DFT results

r²SCAN gives intermetallic Sc$_3$CoNi$_2$ in P4/mmm a resistivity–mean free path product along the worst axis of 14.0 ×10⁻¹⁶ Ω m² and a spin polarization of the current of 38 %. r²SCAN gives the tantalum chromium silicide Ta$_2$Cr$_4$Si$_5$ in Ibam a resistivity–mean free path product along the worst axis of 51.6 ×10⁻¹⁶ Ω m². r²SCAN predicts that Ba$_2$GeSi$_2$ in C2/m has a resistivity–mean free path product along the worst axis of 62.0 ×10⁻¹⁶ Ω m². r²SCAN gives intermetallic Sc$_6$RuZn$_3$ in P2$_1$/m a resistivity–mean free path product along the worst axis of 89.9 ×10⁻¹⁶ Ω m².